Simulation summary

Cu10InSn (C2/m), ε_biax = -2.4% in the (010) plane by OFR2 (remark: doubtful) => density of states within about 0.4 eV of the Fermi level 0.277 states/eV per atom
YCu (Pm-3m) by r2SCAN+rVV10 => density of states within about 0.4 eV of the Fermi level 0.605 states/eV per atom
TaFeCoSi (F-43m) by HSE06 hybrid DFT => density of states within about 0.4 eV of the Fermi level 0.137 states/eV per atom, spin polarisation near the Fermi level 62.35 %, largest spin moment on one atom 1.383 μB
CoPb2 (I4/mcm) by r2SCAN meta-GGA => density of states within about 0.4 eV of the Fermi level 0.849 states/eV per atom, highest zone-centre vibration of the computed cell 144.9 cm⁻¹
TiV2SiC4 (Pmm2) by DFT (PBEsol) => density of states within about 0.4 eV of the Fermi level 0.465 states/eV per atom, shear modulus (Hill average) 73.83 GPa, Young's modulus (Hill average) 197.6 GPa, highest zone-centre vibration of the computed cell 757.2 cm⁻¹, energy of mixing from TiSi3C4 and TiV3C4 in the Pmm2 structure 69.79 meV/atom, Poisson's ratio (Hill average) 0.338
half-Heusler HfRuSb by HSE06 hybrid DFT => density of states within about 0.4 eV of the Fermi level 0.873 states/eV per atom
MoTi5N6 (P4/mmm), cell parameters taken from ZrTi5N6 by r2SCAN meta-GGA => density of states within about 0.4 eV of the Fermi level 0.503 states/eV per atom
SrMo2Ge2C (P4/mmm) by rev-vdW-DF2 => density of states within about 0.4 eV of the Fermi level 0.490 states/eV per atom
Hf2TeSe (Imma) by rVV10 => density of states within about 0.4 eV of the Fermi level 0.671 states/eV per atom, shear modulus (Hill average) 27.11 GPa, Young's modulus (Hill average) 67.96 GPa, highest zone-centre vibration of the computed cell 181.6 cm⁻¹, energy of mixing from HfTe and HfSe in the P4/nmm structure 11.29 meV/atom, Poisson's ratio (Hill average) 0.254
Ti5VC3N3 (P3m1) by r2SCAN meta-GGA => density of states within about 0.4 eV of the Fermi level 0.355 states/eV per atom
NiSe2 (P-3m1) by rVV10 => density of states within about 0.4 eV of the Fermi level 0.519 states/eV per atom, highest zone-centre vibration of the computed cell 246.0 cm⁻¹
In2Al4N3As3 (P3m1) by optB88-vdW => density of states within about 0.4 eV of the Fermi level 0.096 states/eV per atom
CTi2 (P-3m1) by TM => density of states within about 0.4 eV of the Fermi level 0.833 states/eV per atom
TaW2B6 (R-3m) by N12 => density of states within about 0.4 eV of the Fermi level 0.361 states/eV per atom, highest zone-centre vibration of the computed cell 851.1 cm⁻¹
RbAg3Mg4Sb4 (I4mm) by MS-B86bl => density of states within about 0.4 eV of the Fermi level 0.219 states/eV per atom
Ba2MgCdAu4Zn2 (C222) by vdW-DF => density of states within about 0.4 eV of the Fermi level 0.451 states/eV per atom, energy of mixing from BaMgAu2Zn and BaCdAu2Zn in the I-4m2 structure -3.691 meV/atom
Ta2Nb2Mo3Pt (Pmmm) by r2SCAN meta-GGA => density of states within about 0.4 eV of the Fermi level 0.622 states/eV per atom, highest zone-centre vibration of the computed cell 248.1 cm⁻¹, energy of mixing from Nb4Mo3Pt and Ta4Mo3Pt in the Pmmm structure 0.512 meV/atom
Ir5Ag (P4/mmm) by DFT-LDA => density of states within about 0.4 eV of the Fermi level 0.938 states/eV per atom
BaSrGeTe5 (P1) by optB88-vdW => density of states within about 0.4 eV of the Fermi level 0.170 states/eV per atom
HfTaIn4 (P4/mmm) by HSE03 => density of states within about 0.4 eV of the Fermi level 0.405 states/eV per atom, energy of mixing from HfIn2 and TaIn2 in the P4/mmm structure -3.518 meV/atom
Ba2Cd (C2/m) by DFT (PBEsol) => density of states within about 0.4 eV of the Fermi level 1.024 states/eV per atom, highest zone-centre vibration of the computed cell 87.60 cm⁻¹
Ta6Zn2GaAl3 (C2) by BEEF-vdW => density of states within about 0.4 eV of the Fermi level 0.435 states/eV per atom
Ag10PtAu (Fmmm), ε_biax = +3% in the (100) plane by r2SCAN meta-GGA => density of states within about 0.4 eV of the Fermi level 0.270 states/eV per atom, mean in-plane stress, positive in tension 4.810 GPa
WReSe3Te (P3m1) by r2SCAN+D3(BJ) => density of states within about 0.4 eV of the Fermi level 0.376 states/eV per atom, spin polarisation near the Fermi level 29.46 %, largest spin moment on one atom 0.768 μB